First-principles data

MgZn$_{3}$O$_{4}$ in Cmc2$_{1}$, no. 36 / DFT (r2SCAN) / hole mass (harmonic mean over directions) 0.830 m_e
HfSiTe$_{4}$ in Cmc2$_{1}$, no. 36 / DFT (PBE) / computed band gap 0.47 eV
Ga$_{3}$AlN$_{2}$P$_{2}$ in Cm, no. 8 / PET-MAD-S 1.6+D3(BJ) (machine-learned potential) / formation energy -0.52 eV/atom
Hg3Zn2Te5 in Imm2 / DFT (r2SCAN) / formation energy -0.33 eV/atom